{"compound": "Co2FeMn", "space_group": "#225", "system": "transition: Curie", "method": "r2SCAN linear response", "T_C^MFA (linear response) [K]": 2263, "Curie-Weiss temperature from linear response [K]": 1954, "magnon bandwidth from linear-response theory [meV]": 1099, "magnon stiffness (linear response) [meV Å²]": 568}
{"compound": "Fe2Co3Ca3O12", "space_group": "#230", "system": "transition: Curie", "method": "r2SCAN+U linear response", "T_C^MFA (linear response) [K]": 1220, "Curie-Weiss temperature from linear response [K]": -1357}